Calculations on orthorhombic Ti<sub>3</sub>O<sub>3</sub>F<sub>6</sub>·H<sub>2</sub>O (#35) with r2SCANh yield an E<sub>f</sub> of -3.00 eV per atom.